Computed values

Q: What does HISS give for the (101) surface plane of In6Y (P4/nbm) (7.7 Å thick)?
A: The density of states within about 0.2 eV of the Fermi level is 0.404 states/eV per atom.

Task: estimate the r2SCAN+rVV10 result for the (110) surface plane of CoGaMo (I4mm) (13.7 Å thick).
Answer: density of states within about 0.2 eV of the Fermi level 0.525 states/eV per atom, spin polarisation near the Fermi level -3.04 % and largest spin moment on one atom 1.578 μB

Q: What does LDA give for the (110) surface plane of Ir5ScTi4 (P4/mmm) (8.3 Å thick) (remark: doubtful)?
A: The density of states within about 0.2 eV of the Fermi level is 0.760 states/eV per atom.

Task: estimate the PBEsol result for a (110) film of La2AlSi (about 10 Å thick (on the ordered crystal's own axes), with Ce for the outermost La).
Answer: density of states within about 0.2 eV of the Fermi level 1.478 states/eV per atom, spin polarisation near the Fermi level 47.04 % and largest spin moment on one atom 0.882 μB

Task: estimate the LDA result for a (110)-oriented slab of Cu8Sb (about 11 Å thick, with gold in place of the outermost copper) (remark: doubtful).
Answer: density of states within about 0.2 eV of the Fermi level 0.321 states/eV per atom

Task: estimate the r2SCAN result for the (10-10) surface plane of AlPd3Sc2 (P-3m1) (3.9 Å thick).
Answer: density of states within about 0.2 eV of the Fermi level 0.698 states/eV per atom

Q: What does PBEsol give for the (100) surface plane of As2Mg2Pd3 (C2/m) (9.5 Å thick) (remark: doubtful)?
A: The density of states within about 0.2 eV of the Fermi level is 0.498 states/eV per atom.

Task: estimate the LDA result for BiFeO6Pb2 (C2/m) (remark: not the ground state).
Answer: density of states within about 0.2 eV of the Fermi level 0.147 states/eV per atom, spin polarisation near the Fermi level -15.82 % and largest spin moment on one atom 2.236 μB

Q: What does LDA give for Au2Bi2InSb (R3m)?
A: The density of states within about 0.2 eV of the Fermi level is 0.402 states/eV per atom.

Task: estimate the BEEF-vdW result for a (100)-oriented slab of Ir3Mg2Zn6 (~9 Å thick, indexed on the ordered crystal's axes, outermost Mg replaced by In).
Answer: density of states within about 0.2 eV of the Fermi level 0.491 states/eV per atom

Q: What does r2SCAN+rVV10 give for the (001) surface plane of MgRh2Si (Cmcm) (17.5 Å thick)?
A: The density of states within about 0.2 eV of the Fermi level is 0.435 states/eV per atom.

Task: estimate the LDA result for a sheet of GeSeTe (P3m1) (4 layers).
Answer: density of states within about 0.2 eV of the Fermi level 0.587 states/eV per atom

Q: What does SOGGA give for the (100) surface plane of AlPRu2 (Cmcm) (6.1 Å thick) (remark: doubtful)?
A: The density of states within about 0.2 eV of the Fermi level is 0.686 states/eV per atom.

Task: estimate the HSE06 result for the (110) surface plane of BaSr4Zn (P4/mmm) (8.5 Å thick) (remark: doubtful).
Answer: density of states within about 0.2 eV of the Fermi level 1.045 states/eV per atom

Q: What does r2SCAN+SOC give for the (101) surface of Ba5Mg4In4 (C2/m) (14.1 Å film)?
A: The density of states within about 0.2 eV of the Fermi level is 0.825 states/eV per atom.

Q: What does HSE06 give for the (101) surface plane of Au4Ti (I4/m) (10.1 Å thick)?
A: The density of states within about 0.2 eV of the Fermi level is 0.413 states/eV per atom.

Q: What does optB86b-vdW give for the (0001) surface plane of Ru (R-3m) (10.7 Å thick)?
A: The density of states within about 0.2 eV of the Fermi level is 1.100 states/eV per atom.

Task: estimate the optB86b-vdW result for the (100) surface of HfTiN2 (C2/m) (13.9 Å film).
Answer: density of states within about 0.2 eV of the Fermi level 0.453 states/eV per atom

Q: What does HSE12s give for the (10-10) surface plane of AlRuZr (P-62m) (14.7 Å thick)?
A: The density of states within about 0.2 eV of the Fermi level is 0.526 states/eV per atom.

Task: estimate the r2SCAN result for the (10-11) surface plane of Ag2BaGa2Mg2 (R-3m) (11.6 Å thick) (remark: doubtful).
Answer: density of states within about 0.2 eV of the Fermi level 0.411 states/eV per atom

Task: estimate the r2SCAN+SOC result for the (110) surface plane of fcc Pt (9.7 Å thick).
Answer: density of states within about 0.2 eV of the Fermi level 1.626 states/eV per atom

Task: estimate the LDA result for a (110)-oriented slab of ordered MgZr0.5Ti0.5 (slab thickness of about 8 Å).
Answer: density of states within about 0.2 eV of the Fermi level 1.207 states/eV per atom

Q: What does AM05 give for a (100)-oriented slab of GeMn2SiY (about 8 Å thick, with iron in place of the outermost manganese)?
A: The density of states within about 0.2 eV of the Fermi level is 0.740 states/eV per atom, the spin polarisation near the Fermi level is -20.86 % and the largest spin moment on one atom is 1.934 μB.

Q: What does PBEsol give for the (110) surface plane of MoNb2V (Fm-3m) (8.9 Å thick)?
A: The density of states within about 0.2 eV of the Fermi level is 1.170 states/eV per atom.